At the r²SCAN level, Ba2RuF8 (C2/m, no. 12) shows an average ruthenium spin moment with its induced spin polarisation included of 2 Bohr magnetons. At the r2SCAN+rVV10 level, GdSeI (Pmmn, no. 59) shows an average gadolinium spin moment with its induced spin polarisation included of 7 Bohr magnetons. At the r2SCAN+U+rVV10 level, FeSb2F12 (P-1, no. 2) shows an average iron spin moment with its induced spin polarisation included of 4 Bohr magnetons. At the r2SCAN+U level, Li5CrBr4Cl4 (Cmmm, no. 65) shows an average chromium spin moment with its induced spin polarisation included of 3 Bohr magnetons. At the r²SCAN level, CrGeON (Pmc2_1, no. 26) shows an average chromium spin moment with its induced spin polarisation included of 4.1 Bohr magnetons. At the r²SCAN level, K3AgCd2F9 (P-3m1, no. 164) shows an average silver spin moment with its induced spin polarisation included of 1 Bohr magnetons. At the r²SCAN level, Co3Se8 (R-3, no. 148) shows an average cobalt spin moment with its induced spin polarisation included of 0.33 Bohr magnetons. According to r²SCAN, RhPd2Ag (R-3m, no. 166) has an average rhodium spin moment with its induced spin polarisation included of 1.23 Bohr magnetons and an average palladium spin moment with its induced spin polarisation included of 0.31 Bohr magnetons.